Simulation summary

Bi3InTe6 (#8), bismuth-site antimony (Sb_Bi) (site 3 of 3), substitution level 1/9 by r2SCAN+D3(BJ) (remark: doubtful: it includes the strain energy of another functional's geometry) => substitution energy 0.34 eV
NbVF6 (Fm-3m), Mo substituting for Nb, 1 in 4 by r2SCAN (remark: not the ground state) => substitution energy 1.31 eV
Hf2TaSnS8 (#156), hafnium-site antimony (Sb_Hf) (site 2 of 2), substitution level 1/8 by optB88-vdW (remark: doubtful: it includes the strain energy of another functional's geometry) => substitution energy 5.48 eV
CdI2-type hafnium disulfide, hafnium-site zinc (Zn_Hf), substitution level 1/9 by MACE-MPA-0+D3(BJ) (machine-learned potential) => substitution energy 4.93 eV
RbSe (P31m), Te substituting for Se (site 2 of 2), 1 in 18 by PBEsol+D3(BJ) (remark: doubtful: it includes the strain energy of another functional's geometry) => substitution energy 0.42 eV
stannite-type copper cadmium tin selenide, copper-site tungsten (W_Cu), substitution level 1/8 by r2SCAN+D3(BJ) (remark: doubtful: it includes the strain energy of another functional's geometry) => substitution energy 3.43 eV
Ni3B (Cmcm), Zn substituting for Ni (14-fold site), 1 in 18 by r2SCAN => substitution energy 0.07 eV
Mg3La4Y (P4/mmm), Lu substituting for Y, 1 in 4 by HSE06 => substitution energy 0.00 eV
MgCd5Te6 (#115), tellurium-site selenium (Se_Te) (site 1 of 3), substitution level 1/12 by r2SCAN+D4 => substitution energy -0.33 eV
Hf3Zr3CN5 (Pmm2), O substituting for N (site 3 of 5), 1 in 10 by SevenNet-l3i5 (machine-learned potential) => substitution energy -1.28 eV
Ti4Pt3 (R-3), Mo substituting for Ti (site 2 of 3), 1 in 16 by MACE-MPA-0 (machine-learned potential) => substitution energy 0.20 eV
SrCu2O3 (#65), copper-site gold (Au_Cu), substitution level 1/12 by r2SCAN+SOC (remark: doubtful: it includes the strain energy of another functional's geometry) => substitution energy 1.66 eV
PdAl5 (I4/mcm), Ga substituting for Al (9-fold site), 1 in 40 by BEEF-vdW => substitution energy 0.05 eV
WMoSi2 (#99), molybdenum-site manganese (Mn_Mo), substitution level 1/8 by PBEsol => substitution energy 0.47 eV
TaNi2Te3, Co substituting for Ni (9-fold site) in a sheet, 1 in 12 by SevenNet-l3i5 (machine-learned potential) => substitution energy 0.25 eV
Ti2In (#139), titanium-site vanadium, substitution level 1/18 by PBEsol => substitution energy 0.54 eV
Ga3Al4P7 (#44), aluminum-site zinc (Zn_Al) (site 1 of 2), substitution level 1/8 by rMS-RPBEl (remark: doubtful: it includes the strain energy of another functional's geometry) => substitution energy 1.84 eV
W2MoS4Se2 (#187), molybdenum-site vanadium, substitution level 1/4 by HSE06+D3(BJ) (remark: doubtful: it includes the strain energy of another functional's geometry) => substitution energy 0.31 eV
BaAuCu (#187), gold-site nickel (Ni_Au), substitution level 1/8 by r2SCAN (remark: doubtful) => substitution energy 1.72 eV
CsVN2 (#227), vanadium-site tantalum (Ta_V), substitution level 1/8 by HSE06 => substitution energy -0.46 eV
PdNb2S4Se2 (C2/m), Ga substituting for Pd, 1 in 5 by TM (remark: doubtful: it includes the strain energy of another functional's geometry) => substitution energy 0.31 eV
ZrMoSi4C6 (#25), zirconium-site niobium (Nb_Zr), substitution level 1/4 by r2SCAN => substitution energy 0.55 eV
HfNbRh6 (#187), rhodium-site ruthenium (Ru_Rh) (site 2 of 2), substitution level 1/18 by PBEsol => substitution energy 0.69 eV
Zr5Pb3As (#193), arsenic-site zinc (Zn_As), substitution level 1/4 by HSE06 => substitution energy 1.61 eV